DFT results

When a two-dimensional structure of Sb (+1% biaxial strain in its plane) is calculated with DFT (LDA) (remark: doubtful), the work function is 4.0 eV.
When a sheet of MoReS4 is calculated with PBEsol+SOC, the work function is 4.5 eV.
We ran BLYP on a two-dimensional structure of VOBr (-0.75% biaxial strain in its plane) and found that its work function is 4.8 eV.
When a two-dimensional structure of TiTe₂ is calculated with DFT-PBE, the work function is 4.8 eV.